DFT results

NaKGeF<sub>6</sub> in F-43m, cubic, biaxial ε<sub>∥</sub> = -1.5%, (001) plane by HSE06@PBE => calculated bandgap energy 8.11 eV
LiCo<sub>3</sub>O<sub>6</sub> (lithium cobalt oxide) in C2/m, monoclinic, (001) biaxial strain, ε<sub>∥</sub> = +2%, ε<sub>⊥</sub> = 0 by vdW-DF-C09 => calculated bandgap energy 0.00 eV
Hg<sub>2</sub>GeSe<sub>4</sub> in I-4, tetragonal, biaxial ε<sub>∥</sub> = +0.5%, (100) plane by DFT (r2SCAN) => calculated bandgap energy 0.79 eV; vs experiment: unstrained Hg2GeSe4 (low-temperature tetragonal, I-4): band gap 1.17 eV
cuprite (red copper oxide) by revPBE+D3(BJ) => calculated bandgap energy 0.49 eV; vs experiment: band gap 2.1 eV (298 K)